Formula; Space group; Method; Density [g/cm³]; DOS at the Fermi level [per eV per atom]
SrLaCu4; F-43m; GGA-PBEsol; 7.34; 0.71